HISS gives defect complex of an oxygen vacancy and an added nitrogen atom near the a-Al2O3/a-InGaZn4O7 heterointerface (within non-crystalline Al2O3, 1.9 Å from interface no. 1) (remark: one site in one model; a lower structure may be missing; includes a wider rearrangement of the stack; not checked against measurements) a binding energy E_b referenced to an isolated N atom, positive for a bound state, for the Fermi level at the valence band maximum of amorphous InGaZn4O7 of 5.70 eV and an energy gain on capture of a free N atom (positive if bound), Fermi level at the centre of the a-InGaZn4O7 gap of 2.30 eV.